Within r²SCAN, intermetallic BaMg9Ag2 in I41/amd is found to have a net spin moment of 0.00 μB per atom.

Within r²SCAN, the (331) surface of scandium aluminum phosphide (ScAl26P27) in F-43m (remark: may be polar) is found to have a specific surface energy of 1.29 J/m2.

GdZrNi2As2 in P63/mmc was studied in r²SCAN, where its volume equals 17.2 Å³ per atom.

Cs2SnGe3O9 in P63/m was studied in HSE, where its computed band-gap energy equals 4.68 eV.

intermetallic CoRu6In in P4/mmm was studied in r²SCAN, where its bulk modulus B_0 equals 242 GPa.

Within r²SCAN+rVV10, titanium zinc nitride (Ti2ZnN) in Cmcm is found to have a ΔE_f of -1.22 eV atom⁻¹.

mercury cadmium rhodium telluride (Hg7Cd24RhTe32) in P-43m was studied in r²SCAN+rVV10, where its computed band-gap energy equals 0.68 eV.

In31PSe32S16 in Cm was studied in HSEsol, where its computed band-gap energy equals 1.70 eV.

Within r²SCAN, the (001) surface of magnesium aluminum oxide (Mg5Al7O16) in P2/m (remark: on the AlO2 side of (001), nearest to O) is found to have a ΔE‡_diss(CH4*, r²SCAN) of 0.54 eV, an activation barrier E_a for dissociative adsorption of CH4(g) calculated with the r2SCAN functional of 0.442 eV and a r2SCAN transition-state energy for CH4 dissociation of 0.44 eV.

Within r²SCAN, pyrite-type PtSb2 is found to have a mass per unit volume of 10.59 g/cm3, an energy relative to the most stable decomposition products of -183 meV/atom, an E_coh of 4.12 eV atom⁻¹ and a N(E_F) of 0.04 per eV per atom. Experiment gives it a density of 10.91 g/cm³ (geversite, from X-ray cell).

Within r²SCAN, the (110) surface of lithium nickel ruthenium silicide (LiNiRuSi) in F-43m (remark: on (110), with the saddle 0.38 eV below the gas) is found to have an activation barrier E_a for dissociative adsorption of H2O(g) calculated with the r2SCAN functional of 0.00 eV.

Within r²SCAN, the (101) surface of Sc3AsS in Pnma is found to have an adsorption energy of the undissociated H2O molecule with the r²SCAN meta-GGA of -1.09 eV.